DFT results

At the SevenNet-l3i5 (machine-learned potential) level, LuHfZr₂N₄ (P2/m, monoclinic) shows an E_f of -1.79 eV atom⁻¹.
According to mBEEF, Mo₃Cr₂ (P4/mmm, tetragonal) has a volume of 13.7 Å3/atom.
According to GGA-PBEsol, ZrNbC₂ (P6̄m2, hexagonal) (under 5 GPa pressure) has a volume of 11.5 Å3/atom.
At the GGA-PBEsol level, MgSiO3 (P21/c) (+1% biaxial strain in the (100) plane) shows a minimum optical phonon frequency ω_min at the Γ point (imaginary modes negative) of 72.85 cm⁻¹.
At the PBEsol+D3(BJ) level, Xe (Im3̄m, cubic) shows a calculated minimum vertical band gap of 6.053 eV. Measurements on Xe (solid, Fm-3m) find a band gap of 9.3 eV (55 K).
At the rSCAN level, Ca₂ZnWO₆ (I4/m, tetragonal) (remark: doubtful) shows an electron effective mass m* of 2.24 mₑ.
At the r²SCAN level, In₃Al₂P₂As₃ (Imm2, orthorhombic) shows a volume of 25.0 Å3/atom.
At the optB86b-vdW level, C4H5BrClN3 (P-1) (remark: doubtful) shows a hole effective mass (harmonic mean over directions) of 1.987 mₑ.
At the GGA-PBEsol level, MnFePtCo (Imm2, orthorhombic) shows an a-axis length of 3.584 Å, a b of 3.631 Å, a cell parameter along the c axis of 7.290 Å, a density ρ of 12.77 g/cm³, a nearest-neighbor distance averaged over all atoms of 2.533 Å and a minimum distance from Co to its nearest neighbors of 2.523 Å.
According to HSE06+BSE, LaYSi₂O₇ (C2/c, monoclinic) (C2-type order, 33% pairs of dissimilar atoms) has a n at 589 nm including e–h interaction of 1.817.
At the rVV10 level, TaWSSe₃ (P3̄m1, trigonal) (under 4 GPa pressure) shows a volume of 20.0 Å3/atom.
At the HSE level, scrutinyite (PbO₂) shows a calculated minimum vertical band gap of 0.182 eV.
At the r²SCAN level, CsHSe (P2₁/m, monoclinic) shows an electron effective mass m* of 0.38 mₑ.
At the SevenNet-l3i5 (machine-learned potential) level, VW₃ (Immm, orthorhombic) (-2.4% (010) biaxial strain) shows a volume of 15.2 Å3/atom.
At the rev-vdW-DF2 level, ZrTiWTe₆ (P3̄1c, trigonal) shows an E_f of -0.47 eV atom⁻¹.
According to r²SCAN, Mn₂Co₄SiGe (P4/mmm, tetragonal) (-2% (001) biaxial strain) has an a-axis length of 3.902 Å, a cell parameter along the c axis of 5.775 Å, a density ρ of 8.430 g/cm³, a nearest-neighbor distance averaged over all atoms of 2.416 Å, a minimum distance from Co to its nearest neighbors of 2.404 Å and a longest Co bond length in the first coordination shell of 2.964 Å.